DFT results

formula; space group; case; experiment; theory; result
cubic Ti2MnFe; Fm-3m, cubic; -; -; r2SCAN meta-GGA; cell volume per atom 14.1 Å³ per atom
Ta4CoIr; I422; -; -; r2SCAN meta-GGA; magnetic moment 0.00 Bohr magnetons per atom
stibivanite (VSb2O5); C2/c, monoclinic; -; -; r2SCAN meta-GGA; ΔE_f -1.87 eV/atom
LiSnN; R3m; -; -; vdW-DF-cx; magnetic moment 0.00 Bohr magnetons per atom
rhombohedral Pt6Be2Al7; R-3, rhombohedral; -; -; r2SCAN meta-GGA; cell volume per atom 15.1 Å³ per atom
rhombohedral ReMn3H6; R-3m, rhombohedral; -; -; r2SCAN+rVV10; magnetic moment 0.00 Bohr magnetons per atom
GaHf4Se4S4; F-43m; -; -; DFT (PBE); cell volume per atom 23.8 Å³ per atom
orthorhombic VO2; Pbcn, orthorhombic; double counting: fixed, kelvin: 600; VO2 (monoclinic, P21/c): band gap 0.7 eV (low-temperature semiconducting phase); PBEsol+DMFT at 600 K with a fixed double counting, paramagnetic; "DMFT bandgap E_g in the PM phase 0.0 eV; m*/m_DFT from DMFT 2.2; Sommerfeld constant per formula unit calculated within DMFT 18.8 mJ/(mol K²); DMFT long-time local moment along one axis in the paramagnetic state, maximum over sites 0.7 μ_B; highest DMFT-calculated instantaneous local moment along the quantization axis 1.62 μ_B"